First-principles data

We ran r2SCAN on sodium tantalum tungsten boride (NaTaWB6) (P-6m2) and found that its crystal density is 9.27 g/cc, its atomisation energy per atom is 6.31 eV per atom and its electronic DOS g(EF) is 0.162 per eV per atom. We ran r2SCAN on intermetallic Zr6PbBi (Pm-3) and found that its crystal density is 8.69 g/cc, its atomisation energy per atom is 5.16 eV per atom and its electronic DOS g(EF) is 1.213 per eV per atom. We ran LDA on SnAgSb3Te3 (R3m) and found that its crystal density is 7.33 g/cc and its electronic DOS g(EF) is 0.22 per eV per atom. When NiAs-type TiSe (non-spin-polarized) is calculated with r2SCAN, the crystal density is 5.98 g/cc, the atomisation energy per atom is 4.61 eV per atom and the electronic DOS g(EF) is 0.487 per eV per atom.